Computed values

| crystal | symmetry | theory | remark | result |
|---|---|---|---|---|
| NpCuNO | P4/nmm, no. 129 | MACE-MPA-0 (machine-learned potential) | without LO-TO splitting | top zone-centre optical mode 527 1/cm |
| LiY2RuO6 | P21/c, no. 14 | PBEsol | - | magnetic moment per atom 0.30 μB per atom |